| Crystal | Symmetry | Case | Method | Remark | Result |
|---|---|---|---|---|---|
| GaN | - | P at the N position, charge 0, C3v symmetry, local vibrational mode: the highest of 2, 2-fold degenerate, in a phonon gap | r2SCAN | its lab check passed, but had no case like this | harmonic wavenumber ν̃ 480 cm⁻¹ |
| clean Si(001)-(2×1) surface | - | band of the antisymmetric deformation of GeH3 bonded to Ge (2 modes per cell) at the reacting site after the step GeH4(g) → GeH3* + H* (at neighbouring atoms of two dimers in one row (bare Si and bare Ge)), 2.4 nm² cell | rev-vdW-DF2 | the product may have lower forms | intensity-weighted band centre (harmonic) 844 cm⁻¹ |
| α-Al₂O₃ | - | pair made of Ga at the Al position and an O self-interstitial, charge 0, C1 symmetry, local vibrational mode: the only one, mainly a stretch of O-O | RPBE at r2SCAN's lattice | its lab check passed, but had no case like this | harmonic wavenumber ν̃ 979 cm⁻¹ |
| β-Si₃N₄(0001) surface terminated with 6.0 NH₂ and 6.0 NH per nm² | - | band of the symmetric Si-H stretch of SiH2 bonded to I and N (one mode per cell) at the reacting site after the step N-H* + SiH2I2 → N-SiH2I* + HI, 1.5 nm² cell | rev-vdW-DF2 | such values missed their lab check in r2SCAN+rVV10; the product may have lower forms | band position (harmonic approximation) 2152 cm⁻¹ |
| a-SiO₂ surface at a coverage of 4.1 OH/nm² | - | band of the Si-O stretch of OH bonded to Si (mixed with the motion of the slab's own bonds; bend of OH bonded to Si; the lower in wavenumber of 2 such; 3 modes per cell) at the reacting site after the step O-H* + HfCl4 → O-HfCl3* + HCl, 1.5 nm² cell | rev-vdW-DF2 | such values missed their lab check in r2SCAN+rVV10; one small patch, and a learned potential made the glass; the product may have lower forms | intensity-weighted band centre (harmonic) 949 cm⁻¹ |
| monoclinic HfO2 | P21/c | W on Hf's site next to interstitial H, charge -1, C1 symmetry, local vibrational mode: the highest of 2, mainly a stretch of W-H | HSE06 at r2SCAN's lattice | - | harmonic wavenumber ν̃ 2212 cm⁻¹ |
| monoclinic Ga₂O₃ | - | pair made of C at the O position and an O vacancy, charge -2, at a 4-fold site of O and a 3-fold site of O, C1 symmetry, local vibrational mode: the only one, mainly a stretch of Ga-C | r2SCAN | its lab check passed, but had no case like this | harmonic wavenumber ν̃ 935 cm⁻¹; vibrational frequency in the harmonic approximation with the defect's C labelled as ¹³C rather than ¹²C 903 cm⁻¹ |
| HfZrO4 | Pc | F on O's site next to N on O's site, polar orthorhombic phase, Hf and Zr in alternate (001) planes, charge +2, at a 3-fold site of O, C1 symmetry, local vibrational mode: the only one | PBEsol at r2SCAN's lattice | its lab check passed, but had no case like this; the structure may be metastable in r2SCAN; may lie within the host's longitudinal optical band | harmonic wavenumber ν̃ 803 cm⁻¹ |
| gaseous GeOI⁻ | - | singlet, anion of: iodooxogermanium | ωB97X-D3(BJ) | - | harmonic vibrational frequency of mode 1 of 3 (ascending order) 116 cm⁻¹; harmonic vibrational frequency of mode 2 of 3 (ascending order) 190 cm⁻¹; harmonic vibrational frequency of mode 3 of 3 (ascending order) 954 cm⁻¹ |
| Ge | - | pair made of a P substitutional and an interstitial H atom, at the measured lattice, charge 0, C3v symmetry, local vibrational mode: the highest of 4, mainly a stretch of Ge-H | HSE06 | the structure may be metastable in r2SCAN | harmonic mode frequency ω (64-site supercell, Brillouin zone sampled at one point) 1762 cm⁻¹ |
| clean Si0.75Ge0.25(001)-2×1 | - | band of the scissor of SiH2 bonded to Si (mixed with the scissor of SiH2 bonded to two Si; one mode per cell) at the reacting site after the step Si2H6(g) → Si2H5* + H* (at the two atoms of one dimer (bare Si and bare Si)), 2.4 nm² cell | PBEsol | the product may have lower forms | band position (harmonic approximation) 843 cm⁻¹ |
| gaseous CoBr3 | - | name: cobalt tribromide | ωB97X-D3(BJ) | - | harmonic vibrational frequency of mode 1 of 6 (ascending order) 71 cm⁻¹; harmonic vibrational frequency of mode 2 of 6 (ascending order) 71 cm⁻¹; harmonic vibrational frequency of mode 3 of 6 (ascending order) 86 cm⁻¹; harmonic vibrational frequency of mode 4 of 6 (ascending order) 229 cm⁻¹; harmonic vibrational frequency of mode 5 of 6 (ascending order) 368 cm⁻¹; harmonic vibrational frequency of mode 6 of 6 (ascending order) 368 cm⁻¹ |
| fluorinated wurtzite ZnO(10-10), with 11.9 F per nm² | - | band of the antisymmetric Zn-O stretch of O bonded to four Zn (mixed with the skeletal bend at Zn bonded to two F and two O; skeletal bend at Zn bonded to F and three O; 8 modes per cell), 1.3 nm² cell | PBEsol | such values missed their lab check in r2SCAN+rVV10 | intensity-weighted band centre (harmonic) 504 cm⁻¹ |
| gaseous BClI2 | - | name: chlorodiiodoborane | ωB97X-D3(BJ) | - | harmonic vibrational frequency of mode 1 of 6 (ascending order) 117 cm⁻¹; harmonic vibrational frequency of mode 2 of 6 (ascending order) 172 cm⁻¹; harmonic vibrational frequency of mode 3 of 6 (ascending order) 294 cm⁻¹; harmonic vibrational frequency of mode 4 of 6 (ascending order) 363 cm⁻¹; harmonic vibrational frequency of mode 5 of 6 (ascending order) 771 cm⁻¹; harmonic vibrational frequency of mode 6 of 6 (ascending order) 927 cm⁻¹ |
| Ru(0001), with a full layer of H in fcc hollows | - | band of the up-and-down vibration of H bonded to three Ru (16 modes per cell), 1.0 nm² cell | PBEsol | such values missed their lab check in r2SCAN+rVV10 | intensity-weighted band centre (harmonic) 1190 cm⁻¹ |
| gaseous SbOBr | - | name: bromooxoantimony | ωB97X-D3(BJ) | - | harmonic vibrational frequency of mode 1 of 3 (ascending order) 182 cm⁻¹; harmonic vibrational frequency of mode 2 of 3 (ascending order) 270 cm⁻¹; harmonic vibrational frequency of mode 3 of 3 (ascending order) 931 cm⁻¹ |
| Si₂N₂O | Cmc2₁ | B at the Si position, charge -1, C1 symmetry, local vibrational mode: the 2nd highest of 3, mostly of atoms other than the defect's B, in a phonon gap | PBEsol at r2SCAN's lattice | its lab check passed, but had no case like this | harmonic wavenumber ν̃ 850 cm⁻¹ |